formula & symmetry & system & method & remark & result \\
\hline
wurtzite AlN & P63mc & Li on Al's site next to O on N's site, charge 0, spin 1/2, about Cs symmetry, nucleus: N with 3 Al at 1.82 to 1.85 Å and 1 Li at 1.92 Å, 3.31 Å from the atom with the most spin, mean of 2 alike & r2SCAN on HSE06 geometries & the sign means little, as η is near 1 & CQ(¹⁴N) -0.48 MHz \\
C (carbon) & Fd3̄m, No. 227 & oxygen at a substitutional site complexed with nitrogen at a substitutional site, charge 0, spin 1/2, about Cs symmetry, nucleus: N with 3 C at 1.44 to 1.46 Å, part of the defect, 2.98 Å from the atom with the most spin & r2SCAN on HSE06 geometries & - & CQ(¹⁴N) -8.11 MHz; spin density integrated over the atom's Voronoi cell 0.006 electrons \\
GaN (gallium(III) nitride) & - & fluorine interstitial complexed with an aluminum dopant on a gallium site, charge 0, spin 1/2, about Cs symmetry, nucleus: N with 4 Ga at 1.92 to 1.96 Å, 2.79 Å from the atom with the most spin, mean of 2 alike & r2SCAN on HSE06 geometries & this charge is never the stable one & CQ(¹⁴N) -0.54 MHz; spin density integrated over the atom's Voronoi cell 0.017 electrons \\
cubic yttrium(III) oxide & Ia3̄, No. 206 & nitrogen dopant on an oxygen site complexed with a hafnium dopant on an yttrium site, charge -1, spin 1/2, on the Y site with 6 O at a mean 2.28 Å, about C1 symmetry, nucleus: N with 1 Hf at 2.03 Å and 3 Y at 2.31 to 2.34 Å, part of the defect, 5.4 Å from the atom with the most spin & DD-PBE0 on HSE06 geometries & the sign means little, as η is near 1 & CQ(¹⁴N) -0.92 MHz \\
β-trisilicon tetranitride & P6₃/m, No. 176 & titanium dopant on a silicon site complexed with a carbon dopant on a silicon site, charge -1, spin 1/2, about Cs symmetry, nucleus: N with 1 C at 1.34 Å, 1 Si at 1.71 Å and 1 Ti at 1.99 Å, 1.99 Å from the atom with the most spin & PBEsol on HSE06 geometries & the sign means little, as η is near 1 & CQ(¹⁴N) 2.80 MHz \\
BN & F-43m & vanadium (V, which isn't a vacancy) on B's site, charge +1, spin 1/2, about D2d symmetry, nucleus: N with 3 B at 1.55 to 1.57 Å and 1 V at 1.79 Å, 1.79 Å from the atom with the most spin, mean of 4 alike & r2SCAN on HSE06 geometries & - & CQ(¹⁴N) -1.31 MHz; spin density integrated over the atom's Voronoi cell 0.002 electrons \\
zircon-type hafnium orthosilicate & - & yttrium dopant on a hafnium site complexed with a nitrogen dopant on an oxygen site, charge 0, spin 1, about Cs symmetry, nucleus: N with 1 Si at 1.77 Å, 1 Hf at 2.23 Å and 1 Y at 2.68 Å, part of the defect and with the most spin & r2SCAN on HSE06 geometries & - & CQ(¹⁴N) -5.08 MHz; spin density integrated over the atom's Voronoi cell 1.629 electrons \\
sinoite (disilicon dinitride oxide) & - & fluorine dopant on an oxygen site complexed with an aluminum dopant on a silicon site, charge -1, spin 1/2, about C1 symmetry, nucleus: N with 2 Si at 1.69 to 1.70 Å and 1 Al at 1.87 Å, 3.72 Å from the atom with the most spin & r2SCAN on HSE06 geometries & this charge is never the stable one & CQ(¹⁴N) -1.77 MHz; spin density integrated over the atom's Voronoi cell 0.041 electrons \\
ordered Hf₀.₅Zr₀.₅O₂ & Pc, No. 7 & nitrogen dopant on an oxygen site complexed with an aluminum dopant on a zirconium site, polar orthorhombic phase, Hf and Zr in alternate (001) planes, charge +3, spin 1/2, on the O site with 1 Hf and 2 Zr at a mean 2.11 Å, about C1 symmetry, nucleus: N with 2 O at 1.32 to 1.35 Å and 1 Al at 1.94 Å, part of the defect and with the most spin & r2SCAN on HSE06 geometries & - & CQ(¹⁴N) 4.85 MHz; spin density integrated over the atom's Voronoi cell 0.565 electrons \\
InGaZnO₄ (indium gallium zinc oxide) & P2/m, No. 10 & indium vacancy complexed with a nitrogen dopant on an oxygen site, Ga and Zn ordered in rows, charge +1, spin 1/2, on the In site with 6 O at a mean 2.19 Å and the O site with 1 Ga and 3 In at a mean 2.15 Å, about C1 symmetry, nucleus: N with 2 O at 1.37 to 1.38 Å, part of the defect and with the most spin & r2SCAN on HSE06 geometries & - & CQ(¹⁴N) 5.08 MHz; spin density integrated over the atom's Voronoi cell 0.696 electrons \\
diamond-cubic Ge & Fd-3m & C on Ge's site next to N on Ge's site, at the measured lattice, charge -2, spin 1/2, about C1 symmetry, nucleus: N with 1 C at 1.24 Å and 1 Ge at 1.86 Å, part of the defect, 4.2 Å from the atom with the most spin & r2SCAN on HSE06 geometries & probably depends on the cell's size; the sign means little, as η is near 1 & CQ(¹⁴N) -3.29 MHz \\